{"formula": "AuCuSn2", "case": "thin film exposing the (10-10) face, ca. 8 Å thick", "xc": "DFT (PBE)", "electron work function [eV]": 4.2}
{"formula": "Ti4C3N(11-20) surface", "sg": "R-3m", "case": "7.6 Å thick", "xc": "r2SCAN meta-GGA", "electron work function [eV]": 3.9}
{"formula": "TiAl (titanium aluminide)", "case": "thin film exposing the (110) face, around 8 Å thick, {100} surface in the parent cubic setting", "xc": "r2SCAN meta-GGA", "electron work function [eV]": 4.1}
{"formula": "C40 chromium disilicide(0001) surface", "case": "8.4 Å thick", "xc": "DFT-LDA", "electron work function [eV]": 4.5, "expt.": "CrSi2 (P6222): work function 3.78 eV"}
{"formula": "TiNb4AlC2", "sg": "P-6m2", "case": "(11-20) surface, 7.7 Å film", "xc": "DFT (PBEsol)", "electron work function [eV]": 3.5}
{"formula": "K (potassium metal)", "case": "thin film exposing the (001) face, about 8 Å thick, with lead in place of the outermost potassium", "xc": "PW91", "electron work function [eV]": 4.3}
{"formula": "umangite (Cu3Se2)", "case": "(100) face, 12.5 Å thick", "xc": "rVV10", "electron work function [eV]": 5.6}
{"formula": "Fe3Ni2", "sg": "R-3m", "case": "(0001) surface, 12.3 Å film", "xc": "DFT-LDA", "electron work function [eV]": 3.7}
{"formula": "LuBi (lutetium bismuthide)", "case": "thin film exposing the (001) face, ca. 12 Å thick", "xc": "PBE+D3(BJ)", "electron work function [eV]": 4.0}
{"formula": "ordered Hf0.5Ti0.5C(110) surface", "sg": "P4/mmm", "case": "8.9 Å thick", "xc": "DFT (PBEsol)", "electron work function [eV]": 4.1}
{"formula": "AlB2-type tantalum diboride(11-20) surface", "case": "7.7 Å thick", "xc": "DFT (PBEsol)", "electron work function [eV]": 4.8, "expt.": "TaB2 (P6/mmm): work function 4.06 eV (extrapolated to 0 K from linear high-temperature dependence)"}
{"formula": "Si3C", "case": "thin film exposing the (11-20) face, about 8 Å thick, with germanium in place of the outermost silicon", "xc": "DFT (PBEsol)", "electron work function [eV]": 4.5}
{"formula": "In3Te4", "sg": "R-3m", "case": "2D form, layer number N = 1", "xc": "PBE+D3(BJ)", "electron work function [eV]": 4.9}
{"formula": "LaPtIn", "sg": "P-62m", "case": "(10-10) surface, 6.6 Å film", "xc": "DFT (PBEsol)", "electron work function [eV]": 2.8}
{"formula": "RuRhAl2(110) surface", "sg": "P4/mmm", "case": "10.5 Å thick", "xc": "r2SCAN meta-GGA", "electron work function [eV]": 4.8}
{"formula": "ε-FeSi-type nickel monosilicide(001) surface", "case": "4.5 Å thick", "xc": "DFT (PBEsol)", "electron work function [eV]": 4.8, "expt.": "NiSi (Pnma): work function 4.84 eV"}